r²SCAN run on EuGe2O7Sc in C2 finished: conduction-band effective mass at 22° from the normal to the (001) plane = 12 m_0, b-axis electron effective mass = 18 m_0
r²SCAN run on MnSn4Zn in I4/mcm finished: number of electrons in occupied 3d states per Mn atom = 5.7, DOS-weighted average of E − E_F over occupied Mn 3d states = -2.84 eV, number of electrons in occupied 3d states per Zn atom = 10, DOS-weighted average of E − E_F over occupied Zn 3d states = -7.64 eV, number of electrons in occupied 5s states per Sn atom = 1.6, DOS-weighted average of E − E_F over occupied Sn 5s states = -6.97 eV